{"formula": "vanadium rhenium silicide V₃Re₄Si", "sg": "#47", "xc": "r2SCAN+rVV10", "remark": "doubtful: it includes the strain energy of another functional's geometry", "ΔEf [eV atom⁻¹]": -0.4}
{"formula": "ordered MnSn₀.₅Ge₀.₅", "sg": "#107", "case": "+3% biaxial strain in the (001) plane", "xc": "DFT (PBEsol)", "calculated bandgap [eV]": 0.0}
{"formula": "AuAg8", "sg": "I4/mmm", "xc": "DFT (r2SCAN)", "lattice parameter a [Å]": 8.734, "c lattice constant [Å]": 4.091, "crystal density [g/cm³]": 11.28, "mean distance to the closest neighbouring atom [Å]": 2.900, "shortest Ag–X distance (X in the first shell) [Å]": 2.899, "maximum first-shell Ag–neighbour separation r_max [Å]": 2.914}
{"formula": "Ge₃Pb₆C", "sg": "#160", "xc": "PET-OMAD-S (machine-learned potential)", "stiffness matrix element C44 [GPa]": 7.49, "Poisson's ratio (Hill)": 0.397, "aggregate compressional wave velocity VP [km s⁻¹]": 2.526, "polycrystalline transverse sound velocity [km s⁻¹]": 1.042, "Debye temperature from elastic wave velocities [K]": 112.2}
{"formula": "Sc₃CoCu₂ intermetallic", "sg": "#123", "xc": "MACE-MPA-0 (machine-learned potential)", "stiffness matrix element C44 [GPa]": 42.26, "Poisson's ratio (Hill)": 0.291, "aggregate compressional wave velocity VP [km s⁻¹]": 5.211, "polycrystalline transverse sound velocity [km s⁻¹]": 2.831, "Debye temperature from elastic wave velocities [K]": 368.5}
{"formula": "AuCu2GeTe4", "sg": "I-42m", "case": "+3% biaxial strain in the (001) plane, other dimensions held", "xc": "DFT (PBEsol)", "density of states within about 0.2 eV of the Fermi energy [states/eV per atom]": 0.487, "energy relative to the unstrained structure [meV atom⁻¹]": 17.83, "half-trace of the in-plane stress tensor (compression negative) [GPa]": 3.366}
{"formula": "barium zirconium nitride BaZrN₂", "sg": "#122", "xc": "DFT (r2SCAN)", "hole eff. mass (directional harmonic avg.) [m_e]": 0.889, "isotropic shear modulus μ (Hill approximation) [GPa]": 29.88, "Young's modulus (Voigt–Reuss–Hill average) [GPa]": 80.33, "stiffness matrix element C11 [GPa]": 180.4, "stiffness matrix element C12 [GPa]": 64.24}
{"formula": "ZrP₂O₆H₂", "sg": "#164", "case": "on the lattice of ZrP2O6F2", "xc": "SevenNet-0+D3(BJ) (machine-learned potential)", "B0 [GPa]": 34}
{"formula": "CrNi₂Al₃ intermetallic", "sg": "#123", "xc": "DFT (PBEsol)", "remark": "not the ground state", "V/N [Å³/atom]": 12}
{"formula": "Nb₃Mo₂WC₂N₄", "sg": "#8", "xc": "MACE-MPA-0 (machine-learned potential)", "isotropic shear modulus μ (Hill approximation) [GPa]": 149.6, "Young's modulus (Voigt–Reuss–Hill average) [GPa]": 395.3, "Poisson's ratio (Hill)": 0.322, "aggregate compressional wave velocity VP [km s⁻¹]": 7.736, "polycrystalline transverse sound velocity [km s⁻¹]": 3.967, "Debye temperature from elastic wave velocities [K]": 600.4}
{"formula": "Ta₃TiW₂Pt₂ intermetallic", "sg": "#107", "xc": "PBEsol+DMFT", "maximum long-time d-shell magnetic moment in the paramagnetic phase [μB]": 0.113, "max. instantaneous d moment [μB]": 1.580, "m*/m_band": 1.027}
{"formula": "iron boride FeB₂", "sg": "#191", "xc": "DFT (PBEsol)", "aggregate compressional wave velocity VP [km s⁻¹]": 9.094, "polycrystalline transverse sound velocity [km s⁻¹]": 4.866, "Debye temperature from elastic wave velocities [K]": 843.8}
{"formula": "CdZn3S2Te2", "sg": "R3m", "xc": "hybrid DFT (HSE06)", "calculated minimum direct band gap [eV]": 0.722}
{"formula": "ordered Hf₀.₅Zr₀.₅Mo₃N₄", "sg": "#69", "xc": "SevenNet-0 (machine-learned potential)", "ΔEf [eV atom⁻¹]": -0.6}
{"formula": "ordered Sn₀.₂₅Ge₀.₇₅S₀.₅Te₀.₂₅Se₀.₂₅", "sg": "#8", "case": "at 0.5 GPa", "xc": "DFT (PBEsol)", "lattice parameter a [Å]": 26.71, "unit cell dimension b [Å]": 3.960, "c lattice constant [Å]": 6.826, "crystal density [g/cm³]": 5.611, "mean distance to the closest neighbouring atom [Å]": 2.669, "shortest Se–X distance (X in the first shell) [Å]": 2.625}
{"formula": "silver copper oxide Ag₂Cu₂O₃", "sg": "#141", "case": "at 9 GPa", "xc": "hybrid DFT (HSE06)", "remark": "doubtful", "net spin moment [μ_B/atom]": 0.3}